Calculated properties

Y4SnSb2Se (P2/m) / r²SCAN+rVV10 / colour CIELAB (L*) 67 / colour CIELAB (a*) 0.00 / colour CIELAB (b*) 1 / colour CIELAB (C*) 1
Ir2LaB2C (I4/mmm, No. 139) / r²SCAN / colour CIELAB (L*) 73 / colour CIELAB (a*) 2 / colour CIELAB (b*) -2 / colour CIELAB (C*) 3
Ga2ZnY (Cmcm, No. 63) / r²SCAN / colour CIELAB (L*) 81 / colour CIELAB (a*) -1 / colour CIELAB (b*) 1 / colour CIELAB (C*) 1
UKS2 (R-3m, No. 166) / r²SCAN+rVV10 / colour CIELAB (L*) 36 / colour CIELAB (a*) 6 / colour CIELAB (b*) -11 / colour CIELAB (C*) 13
Al3Pd4ScLa2 (P-4m2, No. 115) / r²SCAN / colour CIELAB (L*) 79 / colour CIELAB (a*) -1 / colour CIELAB (b*) 11 / colour CIELAB (C*) 11
ScMg4 (I4/mmm) / r²SCAN / colour CIELAB (L*) 88 / colour CIELAB (a*) 0.00 / colour CIELAB (b*) -2 / colour CIELAB (C*) 2
Hf3Se2 (I4/mmm, No. 139) / r²SCAN+rVV10 / colour CIELAB (L*) 67 / colour CIELAB (a*) 5 / colour CIELAB (b*) 2 / colour CIELAB (C*) 5
Ca2Zn5Ga (Cmcm) / r²SCAN / colour CIELAB (L*) 86 / colour CIELAB (a*) -2 / colour CIELAB (b*) 8 / colour CIELAB (C*) 8
cubic titanium disulfide (Fd-3m, No. 227) / r²SCAN / colour CIELAB (L*) 66 / colour CIELAB (a*) 12 / colour CIELAB (b*) 14 / colour CIELAB (C*) 18
Au2Ag3Y2 (Cmmm, No. 65) / r²SCAN / colour CIELAB (L*) 81 / colour CIELAB (a*) -2 / colour CIELAB (b*) 6 / colour CIELAB (C*) 6
Bi2Th (P4/nmm, No. 129) / r²SCAN+rVV10 / colour CIELAB (L*) 75 / colour CIELAB (a*) -3 / colour CIELAB (b*) -3 / colour CIELAB (C*) 4
AlZnNi2 (Fm-3m, No. 225) / r²SCAN / colour CIELAB (L*) 76 / colour CIELAB (a*) -1 / colour CIELAB (b*) 16 / colour CIELAB (C*) 16